Computed values

Within G₀W₀@r²SCAN (with r²SCAN's spin-orbit coupling added), Cd$_{3}$Mg$_{3}$Se$_{4}$Te$_{2}$ (P$\bar{4}$m2) is found to have a calculated G0W0+SOC direct band gap of 2.40 eV and a calculated energy difference between the lowest direct and fundamental quasiparticle gaps (G₀W₀ including spin–orbit coupling) of 0.00 eV.
C$_{12}$Y$_{2}$Zr$_{11}$ (P$\bar{3}$) was studied in r²SCAN (remark: the magnetic order is undecided), where its maximum local magnetic moment equals 0.02 Bohr magnetons, its μ$_{0M}$ equals 0.01 T and its absolute spin polarisation at the Fermi level equals 2 %.